formula; case; theory; remark; thermochemical threshold at 0 K [eV]
dissociative electron attachment to gas-phase SiFClI yielding SiFI⁻ + Cl; -; PBE0-D3(BJ)//ωB97X-D3(BJ); not checked against measurements; 1.72
dissociative electron attachment to gas-phase HOCH2CH2OH yielding HOCH2CH2O⁻ + H; parent molecule: ethylene glycol; ωB97M-V//ωB97X-D3(BJ); not checked against measurements; 2.21
gas-phase dissociative ionization e⁻ + SiCl2(NMe3) → SiCl2⁺ + NMe3 + 2 e⁻; -; CCSD(T)//ωB97X-D3(BJ); not checked against measurements; 10.84
neutral loss of NF2 on electron ionization of gaseous CF3NF2 (products: CF3⁺ + NF2 + 2 e⁻); parent molecule: pentafluoromethylamine; CCSD(T)//ωB97X-D3(BJ); -; 11.77
the gas-phase dissociative ionization e⁻ + SiH3(OCH2CF3) → SiH3 + OCH2CF3⁺ (rearranged) + 2 e⁻; -; CCSD(T)//ωB97X-D3(BJ); not checked against measurements; 12.59
dissociative electron attachment to gas-phase SiOFBr yielding SiFBr⁻ + O; -; B2GP-PLYP-D3(BJ)//ωB97X-D3(BJ); not checked against measurements; 4.49
gas-phase dissociative electron attachment e⁻ + TeH(SMe) → TeH⁻ + SMe; -; r²SCAN-D4//ωB97X-D3(BJ); not checked against measurements; 0.02
WF3Cl + F⁻ channel of DEA to gaseous WF4Cl; -; CCSD(T)//ωB97X-D3(BJ); "not checked against measurements; a ground state's spin is unsure"; 1.41
gas-phase dissociative electron attachment e⁻ + Ta(NtBu)Br → TaBr⁻ + NtBu; -; ωB97M-V//ωB97X-D3(BJ); "not checked against measurements; a ground state's spin is unsure; spin-contaminated"; 4.54
gas-phase dissociative ionization e⁻ + TaCl5(NCMe) → TaCl5⁺ + MeCN + 2 e⁻; NCMe: acetonitrile; PBE0-D3(BJ)//ωB97X-D3(BJ); not checked against measurements; 10.98
the gas-phase dissociative electron attachment e⁻ + OAc → CO2⁻ + CH3; parent molecule: the neutral radical of the acetato ligand; ωB97M-V//ωB97X-D3(BJ); not checked against measurements; -0.09
gas-phase dissociative ionization e⁻ + GaMe2(NCO) → GaMe2⁺ + NCO + 2 e⁻; -; PBE0-D3(BJ)//ωB97X-D3(BJ); not checked against measurements; 10.53